Computed values

Crystal & Space group & Case & Functional & Remark & Result \\
\hline
reaction HF* → F* + H* on Al/Cu-terminated θ-CuAl2(101) & - & - & rev-vdW-DF2 & not checked against measurements & energy of reaction with all species adsorbed separately -1.54 eV \\
gas-phase proton-transfer reaction HfI$_{4}$ + PH$_{3}$ → Hf(PH$_{2}$)I$_{3}$ + HI & - & - & r2SCAN-D4//ωB97X-D3(BJ) & the same calculation in ωB97M-V missed its lab check on activation energies & ΔH‡(298 K) relative to separated reactants on the singlet surface 127.6 kJ/mol \\
thermal ALD of Mo on Mo(111) using Mo(N(CH$_{3}$)$_{2}$)4 and O$_{3}$ & - & doses: 10 Pa for 2 s then 100 Pa for 10 s, with 5 s purges & a mean-field microkinetic model on rev-vdW-DF2 (worse than guessing on published processes) & this model missed its lab check; the growth of metal is probably false, as such processes give oxides; the model has no sink for the precursor's carbon, so any that stays limits growth; no sign that the precursor is stable; saturation is unsure, as dense layers rebuild the surface; rests on which adsorbates are assumed to crowd each other; the precursor may go on decomposing, so the real window may end far lower; the film may be impure; by-products leave only because the model's crowding weakens their binding & maximum deposition temperature within the ALD window, scanned from 50 to 400 °C 400 °C \\
removal of CO from gaseous Cr(CO)$_{5}$(PH$_{3}$) to leave Cr(CO)$_{4}$(PH$_{3}$) & - & - & B2GP-PLYP-D3(BJ)//ωB97X-D3(BJ) & not checked against measurements & BDE(0 K) 2.07 eV \\
IrSi & Pnma, orthorhombic & Re in solid solution, rich limits set by the pure elements or spontaneous vacancies, ignoring other compounds & optB86b-vdW on r2SCAN geometries & not checked against measurements & equilibrium activation energy for diffusion by the interstitial mechanism, relative to its most stable site (Ir-rich limit) 3.56 eV; equilibrium activation energy for diffusion by the interstitial mechanism, relative to its most stable site (Si-rich limit) 4.85 eV \\
amorphous SiO2 with 1.4 free OH per nm² & - & reaction Si* + 2 Al(C2H5)3(g) → [2 Al in Si's place, with 2 C2H5 adsorbed]* + Si(C2H5)4(g) at a top Si atom (originally bonded to 4 O), 1.45 nm² cell & ωB97M-V//r2SCAN+rVV10 & not checked against measurements; a state may be metastable; another Si also takes a fifth neighbour, which the equation doesn't show; one patch of a glass that a learned potential made; the site is in a strained three-membered ring; the surface is metastable, as it has a lower form & ΔE of the conversion reaction -5.37 eV \\
hafnon (HfSiO$_{4}$) & - & v$_\text{O}$–P$_\text{Si}$ pair, charge 0, spin 1/2, about Cs symmetry & r2SCAN on HSE06 geometries & this charge is never the stable one & total spin population on the Hf atoms 0.57 electrons; total spin population on the O atoms 0.26 electrons; total spin population on the P atoms 0.14 electrons; total spin population on the Si atoms 0.02 electrons \\
wurtzite Zn$_{0.67}$Mg$_{0.33}$O:Al with 4.17% cation-site substitution and 2.08% of cation sites vacant for charge compensation & - & stress-free, one quasi-random Zn29Mg16Al2O48 cell, uniform polarization reversal through the layered hexagonal structure & LDA & the same calculation in r2SCAN+rVV10 missed its lab check; real films switch at far lower fields & forward intrinsic coercive field (maximum-slope estimate from the switching path) 10.9 MV/cm; homogeneous-switching coercive field from the path's steepest slope, backward 9.6 MV/cm \\
reaction 3 Hf(N(CH3)2)4(g) + SiCl4(g) → Hf2Si(s) + HfCl4(g) + 12 CH3NCH2(g) + 6 H2(g) & - & - & optB88-vdW//rev-vdW-DF2 & this method missed its lab check, putting depositions too far uphill & ΔE$_{elec}$ of reaction 15.69 eV; ΔG$_{rxn}$ (200 °C, each gas at 1 bar) 3.53 eV; ΔG$_{rxn}$ (300 °C, each gas at 1 bar) 1.41 eV; ΔG$_{rxn}$ (400 °C, each gas at 1 bar) -0.71 eV \\
corundum (Al$_{2}$O$_{3}$) & - & N$_\text{O}$–F$_\text{O}$ pair, charge -1, spin 1/2, about C1 symmetry, nucleus: O with 4 Al at 1.86 to 1.90 Å, 1.87 Å from the atom with the most spin & r2SCAN on HSE06 geometries & this charge is never the stable one; the sign means little, as η is near 1 & ¹⁷O quadrupole coupling constant -1.86 MHz \\
layered hexagonal (held flat) ZnO with Be on 8.33% of the cation sites & - & clamped to the wurtzite phase's (0001) plane at +2% biaxial strain, one quasi-random Zn44Be4O48 cell & r2SCAN & not checked against measurements & a-axis lattice parameter 3.252 Å; lattice parameter c 4.776 Å \\
CaF2 & Fm-3m & O on F's site next to O on F's site, in its lowest form at each charge & DD-r2SCAN & not checked against measurements & Ω$_{rel}$ for q = +2 with E$_{F}$ at the valence-band maximum 15.3 Å³; relaxation volume in charge state +2 with the Fermi level at the conduction band minimum 38.0 Å³ \\